Task: estimate the r²SCAN result for the Ti_Si defect near the polar-face SiO2/4H-SiC interface (4H-SiC(000-1)/SiO2, C face, interface 2, 1.3 Å inside the SiC, site coordination 4 C) (remark: one site in one model; includes a wider rearrangement of the stack; its depth differs with its charge).
Answer: transition level above valence band of 4H-SiC (0/-2) 2.19 eV

Task: estimate the rev-vdW-DF2 result for an ordered monolayer of the carboxylic acid C7H6O2 (R-COOH → RCOO* + ½ H2, R = phenyl) on bare Cu(110) (3.19 molecules per nm², 2 per cell) (remark: not checked against measurements).
Answer: work function of the uncoated surface 4.73 eV

Q: What does RPBE//r²SCAN+rVV10 give for hydroxylated (001)-oriented monoclinic ZrO2 with 7.5 bridging OH nm⁻², plus 7.5 adsorbed HF nm⁻² (cell area 1.07 nm²) (remark: a rebuilt layer, which a real surface needn't reach)?
A: The shift of the vacuum level from the unmodified surface (against the potential deep in the slab) is -0.14 eV.

Task: estimate the r²SCAN+rVV10 result for the band of the bend of OH bonded to two Al (the 4th highest in wavenumber of 4 such; one mode per cell) at the reacting site after the step O-H* + MoCl5 → O-MoCl4* + HCl on hydroxylated (0001) surface of α-Al2O3 at a bridging OH coverage of 15.3 nm⁻² (simulation cell of 1.4 nm²) (remark: such values missed their lab check in r2SCAN+rVV10; the product may have lower forms).
Answer: harmonic wavenumber 820 cm-1 and harmonic wavenumber with D in place of H 609 cm-1